## H interstitial in amorphous InGaZnO4 (cooling rate 270 K/ps), mean over samples, Fermi level at the conduction band minimum, against ½H2
HSE06 results
remark: a learned potential made the glass; the activation energy is too high, to judge by measurements
E_f + E_m (lowest formation energy, long-range migration barrier), q = +1: 0.26 eV

## a single Cu adatom on bare InP(110)
r2SCAN+rVV10 results
closest P separation at the diffusion saddle point (lowest-barrier hop): 2.41 Å
saddle-point height over the outermost atom of the clean surface, lowest-energy hopping path: 0.05 Å
QTAIM (Bader) charge at the saddle point of the lowest-barrier hop: 0.22 e
absolute value of the Hirshfeld-projected spin moment on the adatom, easiest-hop TS: 0.08 μ_B

## reaction MoH2* + H* → MoH* + H2* on the Mo(321) surface
r2SCAN+rVV10//rev-vdW-DF2 results
remark: the same calculation in rev-vdW-DF2 missed its lab check; only an estimate, as no saddle converged
activation energy relative to the separately adsorbed reactants: 1.28 eV

## a-Al2O3 with an OH site density of 7.2 sites/nm², reaction O-H* + Si(nPr)Cl3 → O-Si(nPr)Cl2* + HCl (Si(nPr)Cl3 = trichloro(propyl)silane), 1.11 nm² cell, gas at 10 Pa
transition-state theory on optB88-vdW//r2SCAN+rVV10 results
remark: not checked against measurements; one patch of a glass that a learned potential made; other bonds change too; the slab has a lower form
Arrhenius desorption energy E_des of the gaseous product, T = 250 °C: 0.42 eV
log10 of the first-order rate constant for desorption of the gaseous product in s⁻¹ at 250 °C: 11.1

## perovskite SrTiO3 with 1 Si for Ti in 8 formula units, stress-free, space group R-3, pseudocubic axes a ≤ b ≤ c
PBEsol on r2SCAN+rVV10 geometries results
remark: this method missed its lab check
optical dielectric constant along the a axis: 6.05
bb component of the electronic dielectric tensor: 6.05
high-frequency dielectric constant along c: 6.05

## gas-phase dissociative electron attachment e⁻ + BCl2(OEt) → BCl(OEt)⁻ (as loosely held pieces) + Cl
r2SCAN-D4//ωB97X-D3(BJ) results
remark: not checked against measurements
E_th (thermochemical, 0 K): 4.22 eV

## dissociation of adsorbed SiH3I into SiH3* and I* on Si-terminated NiSi2(111)
rev-vdW-DF2 results
remark: this method missed its lab check
barrier height from the adsorbed reactant to the transition state: 0.31 eV
TS energy vs. gas-phase reactant: -0.07 eV

## cubic Sc2O3, Cu in an interstitial position (Cu_i), in the lowest form on its migration path
PBEsol results
remark: a rival form or path lies close; not checked against measurements
trace of the relaxation volume tensor for q = +1, E_F at the VBM: 7.4 Å³
relaxation volume ΔV_rel of the +1 charge state, Fermi energy at the conduction band edge: 8.4 Å³

## O interstitial in an electrode/dielectric/electrode stack of amorphous ZrO2 between TiN(001), 1.9 Å from the electrode's outer plane at interface 1, 8.6×10¹³ per cm²
HSE06 results
remark: one site in one model; includes another atom's leaving its site; includes a wider rearrangement of the stack; far spins add noise; not checked against measurements
formation energy at the metal gate Fermi level, chemical potential from O2 molecules: -6.10 eV

## ScAl7N8 (Cm), interstitial Ti, an ordered alloy
HSE06 results
remark: a lower state may be missing; a further charge may be stable; this method missed its lab check
highest stable charge state: 4 e

## otherwise uncovered silicon (001) surface with 2×1 periodicity, reaction SiHCl* → SiCl* + H* (decomposition of an adsorbed fragment; the group's H moves to a surface Si atom that is bonded to its site) bridging neighbouring atoms of two dimers in one row (Si and Si), 2.36 nm² cell
RPBE//r2SCAN+rVV10 results
remark: r2SCAN+rVV10 missed its lab check on barriers; a spin crossing wasn't calculated; a state with two lone dangling bonds may have a lower, spin-polarized form
energy barrier: 0.52 eV

## a-InGaZnO (In:Ga:Zn = 1:1:2), O atom (bonded to 4 Zn; 3.34 Å from the defect) at an O vacancy (charge 0; the missing O was bonded to 2 In and 2 Zn; nearest metals Zn at 1.7 Å, In at 1.8 Å, In at 2.5 Å, Zn at 2.6 Å and Zn at 3.5 Å)
r2SCAN results
remark: such values missed their lab check; a learned potential made the glass
¹⁷O quadrupolar coupling constant C_Q: 1.56 MHz
EFG asymmetry parameter η: 0.38

## tetragonal BeTa2 (I4/mcm, No. 140), (001) top surface, current in that plane and perpendicular to [100], single crystal with fully diffuse surfaces
r2SCAN + a Boltzmann size-effect model results
remark: not checked against measurements; its bulk resistivity comes from a calculation that missed its lab check
thin-film resistivity at 295 K and 5 nm thickness: 50.3 μΩ cm
thin-film resistivity at 295 K and 10 nm thickness: 43.0 μΩ cm
thin-film resistivity at 295 K and 20 nm thickness: 39.4 μΩ cm

## third intermediate in the aqueous cleavage of the Ge-O bond of Ge(OH)2F-OSiH3 (a cluster model of SiGe's oxide) by HF, 3 further explicit waters, etchant at 1 mol/L, associative path; at this point: adduct
B3LYP-D4/C-PCM results
germanium–oxygen separation along the bond to the leaving group: 1.880 Å

## reactant complex of the gas-phase reaction HfCp2Cl2 + Si(OH)2(OSiH3)2 → Hf(OSi(OH)(OSiH3)2)Cp2Cl + HCl, singlet; second reactant: a molecular model of a geminal silanol; surface modeled: silica
ωB97X-D3(BJ) results
r_Hf–Cl (bond cleaved in the reaction): 2.45 Å
Mayer bond order (MBO) of the Hf–Cl bond cleaved during the reaction: 0.88
r_H–O (bond cleaved in the reaction): 0.97 Å
Mayer bond order (MBO) of the H–O bond cleaved during the reaction: 0.88
r(Hf–O) for the bond made in the reaction: 4.27 Å
Mayer bond order of the Hf–O bond formed in the reaction: 0.00

## first intermediate in the aqueous cleavage of the Hf-O bond of Hf(OH)3-OZr(OH)3 (a cluster model of doped or mixed HfO2) by H3PO4, 3 further explicit waters, etchant at 1 mol/L, a path on which the metal first binds the new group; at this point: with the bond whole and a new group other than water on the metal
B3LYP-D4/C-PCM results
hafnium–oxygen separation along the bond to the leaving group: 2.028 Å

## dissociation of adsorbed Al(CH3)2I into Al(CH3)2* and I* on Al-terminated Al3Ta(110)
harmonic transition-state theory on RPBE//rev-vdW-DF2 results
log₁₀ of the forward rate constant k_f (s⁻¹) at 200 °C: 9.2
log₁₀ of the forward rate constant k_f (s⁻¹) at 300 °C: 9.7
log₁₀ of the forward rate constant k_f (s⁻¹) at 400 °C: 10.0
300 °C reverse rate constant per site at unit coverages, log10(k/s⁻¹): 10.0
reactive sticking coefficient at 300 °C (log10): -3.2

## Cu(acac)2 adsorbed on Al-terminated θ-CuAl2(001) precovered with 5.5 C2H5 per nm², 1.83 nm² cell, acac: acetylacetonate
RPBE//rev-vdW-DF2 results
remark: the same calculation in rev-vdW-DF2 missed its lab check on clean surfaces; the surface itself rearranges; it may split as it lands
binding energy to the surface (negative if bound): 0.50 eV

## Pca2₁ HfO2 with 3.12% Sr on cation sites, compensated by vacancies on 1.56% of O sites, (111) film at -3% biaxial strain, one quasi-random Hf31SrO63 cell, uniform polarization reversal with oxygen crossing the cation planes, through Pbcm
r2SCAN+rVV10 results
remark: not checked against measurements
polarization switching barrier: 130.3 meV per formula unit
energy of the switched state referenced to the as-built state, dopants staying on the same sites: -3.0 meV per formula unit
P_sp (half the switching charge along c): 62.8 μC/cm2
spontaneous polarization in the film thickness direction: 37.9 μC/cm2

## polar orthorhombic (Pca21) Hf0.5Zr0.5O2 with Al on 12.5% of the cation sites, Ti on 6.25% of the cation sites and compensating vacancies on 3.12% of the O sites, stress-free, one quasi-random Hf13Zr13Al4Ti2O62 cell
PBEsol results
remark: not checked against measurements; a more distorted form of the stress-free polar phase is lower
⟨ε_∞⟩: 5.14

## wurtzite GaN with Be on 8.33% of the cation sites and O on 8.33% of the anion sites, stress-free, one quasi-random Ga44Be4N44O4 cell, uniform polarization reversal through the layered hexagonal structure
PBEsol results
remark: the same calculation in r2SCAN+rVV10 missed its lab check; real films switch at far lower fields
intrinsic coercive field from max. dE/dP along the path, forward switching: 34.3 MV/cm
intrinsic E_c from the steepest slope of the path (backward): 34.6 MV/cm

## gas-phase dissociation AlMe2(SiCl3) → AlMe2 + SiCl3
r2SCAN-D4//ωB97X-D3(BJ) results
remark: not checked against measurements
bond dissociation energy D_0: 2.93 eV

## Zn(hfac) adsorbed on Cu(111), hfac: hexafluoroacetylacetonate
rev-vdW-DF2 results
minimum bond length from adsorbed-species zinc to surface copper: 2.48 Å
largest Zn-O bond length inside the adsorbate: 2.00 Å
O–C bond distance in the adsorbate: 1.27 Å
max. C-C bond length (adsorbate): 1.55 Å
C–F bond distance in the adsorbate: 1.35 Å

## 2H-WS2 (P63/mmc) with Nb on 2% of the W sites (3.7×10²⁰ cm⁻³), bulk layered crystal, periodic array of neutral dopants, at the undoped r2SCAN+rVV10 lattice, no spin-orbit coupling
TASK on r2SCAN+rVV10 geometries results
remark: not checked against measurements
Fermi-surface band velocity as a fraction of the undoped band's, corrected for folding by the dopant superlattice: 0.99
Bloch spectral weight of the unfolded band at the Fermi level E_F: 88 %
Nb contribution to the band at the Fermi level: 4.2 %
band weight on replaced host atom (undoped, at FS): 1.3 %